First-principles data

With HSE06+D3, we obtain for SnICl in Pnma a calculated band-gap energy of 3.03 eV. With DD-r²SCANH with spin-orbit coupling, we obtain for Ba$_{2}$ZnO$_{2}$Br$_{2}$ in C2/m an offset of the lowest direct gap above the band gap computed with DD-r²SCANH of 0.00 eV. With r2SCAN, we obtain for ordered Cs$_{0.5}$K$_{0.5}$ClF in I4mm a calculated E$_{g}$ (direct) of 3.38 eV. Calculations on BaAgTeCl in P4/nmm with r²SCAN+rVV10 yield a density ρ of 5.92 g cm⁻³, an E$_{hull}$ (compound itself excluded from the hull) of 2 meV/atom and an E$_{coh}$ of 4.01 eV/atom. With r2SCAN, we obtain for Tl2BaF4 in I4/mmm a ΔH$_{f}$ of -2.86 eV/atom. Calculations on Zr5SiBi3 in P63/mcm with r²SCAN+rVV10 yield an atomic volume of 21.9 Å3/atom. With r²SCAN, of the electrons alone, we obtain for CuC4N3 in Pmn21 a Δn of 0.764 and a refraction index of 1.931. Calculations on beta-platinum dioxide with r2SCAN yield an atomic volume of 10.7 Å3/atom. Calculations on BaAu$_{2}$O$_{4}$ in Cmmm with r2SCAN yield a static dielectric constant ε$_{0}$ of 9.0. With r²SCAN+D4, we obtain for boric acid (H$_{3}$BO$_{3}$) in P-1 a ΔH$_{f}$ of -1.62 eV/atom. Measurements on H3BO3 (sassolite, P-1) find a formation enthalpy of -1089 kJ/mol (298 K). Calculations on KSn2Sb2 in R-3m with isotropic Eliashberg theory in PBEsol yield a superconducting transition temperature from isotropic Eliashberg theory of 2.5 K. Calculations on SrCaN in R3m with r2SCAN yield a calculated band-gap energy of 0.00 eV. With r2SCAN, we obtain for NaTl$_{3}$Cl$_{4}$ in Pm-3m a ΔH$_{f}$ of -1.35 eV/atom. With r2SCAN, we obtain for monoclinic TmAg2AsSe4 in P2 an atomic volume of 23.9 Å3/atom. With PBEsol, we obtain for KIrSeS in P3m1 (temperature: 300) a largest eigenvalue of the κ$_{l}$ tensor at 300 K (Peierls–Boltzmann equation, DFT-PBEsol) of 15.56 W m⁻¹ K⁻¹, a lowest directional lattice thermal conductivity at 300 K (PBEsol) of 2.36 W m⁻¹ K⁻¹, a PBEsol ratio of κ$_{ph}$ along the most conductive direction to κ$_{ph}$ along the least conductive at 300 K of 6.6, an average lattice thermal conductivity of the isotopically pure crystal at 300 K (BTE, PBEsol) of 11.32 W m⁻¹ K⁻¹, a PBEsol-BTE average phonon linewidth normalized by frequency at 300 K of 0.8 % and a phonon mean free path at 50% cumulative lattice thermal conductivity at 300 K (BTE, PBEsol) of 48.0 nm. Calculations on Ga2Al3Ge4 in P-3m1 with r2SCAN yield a net magnetization of 0.00 μB/atom. Calculations on HfAuGa in P6$_{3}$mc with r2SCAN yield a net magnetization of 0.00 μB/atom. With r2SCAN, we obtain for CsTaNbTe4 in Pmm2 a flat-surface solar absorptance of 70 %, a negative of the ratio of the real to the imaginary part of the permittivity at 633 nm of 0.00, a R at 633 nm of 31 % and a daylight transmittance at a film thickness of 10 nm of 54 %. Calculations on Sc$_{4}$C$_{3}$ in I-43d with HSE06 yield an atomic volume of 13.3 Å3/atom. With r2SCAN, we obtain for YSi$_{3}$ in I4/mmm a ΔH$_{f}$ of -0.32 eV/atom. With anisotropic Eliashberg theory in PBEsol, we obtain for LaIr$_{2}$B$_{2}$ in I4/mmm a critical temperature within the anisotropic Migdal–Eliashberg formalism of 0.0 K. With r2SCAN, we obtain for ScNi2Al in Fm-3m a room-temperature resistivity of 13.4 μΩ cm. With HSE06, we obtain for Hf7O10F8 in Pc a calculated band-gap energy of 6.16 eV. Calculations on Cs$_{3}$PdF$_{5}$ in P4/mbm with r²SCAN+rVV10 yield an atomic volume of 22.1 Å3/atom. With r²SCAN+rVV10, we obtain for K$_{2}$TiNiH$_{6}$ in P-3m1 a density ρ of 2.24 g cm⁻³ and an E$_{coh}$ of 2.79 eV/atom. With r²SCAN+rVV10, we obtain for MnSbS$_{2}$Cl in Pnma a m*$_{DOS}$,e of 0.97 m_0, an electron effective mass in the lightest direction of 0.23 m_0, an electron effective mass in the heaviest direction of 2.48 m_0, a CB to CB+1 separation ΔE at the CBM k-point of 0.19 eV, a m*$_{DOS}$,h of 3.44 m_0 and a smallest principal effective mass of holes of 1.82 m_0. Calculations on In$_{2}$NbS$_{2}$ in R3m with r2SCAN yield a density ρ of 5.78 g cm⁻³, an E$_{hull}$ (compound itself excluded from the hull) of -5 meV/atom, an E$_{coh}$ of 4.27 eV/atom and a density of states at the Fermi level of 0.25 per eV per atom. Calculations on LiIrO$_{3}$ in Pmma with r2SCAN yield a density ρ of 7.97 g cm⁻³, an E$_{coh}$ of 4.69 eV/atom and a density of states at the Fermi level of 0.29 per eV per atom. With r2SCAN, we obtain for La$_{12}$Sn$_{4}$C$_{3}$ in Im-3m a ΔH$_{f}$ of -0.59 eV/atom. Calculations on Cs$_{2}$CaGeI$_{6}$ in Amm2 with r²SCAN+rVV10 yield a calculated E$_{g}$ (direct) of 1.71 eV. With r2SCAN, we obtain for NiHg4 in Im-3m an atomic volume of 22.4 Å3/atom. With HSE06, we obtain for osarsite (OsAsS) a calculated E$_{g}$ (direct) of 2.16 eV.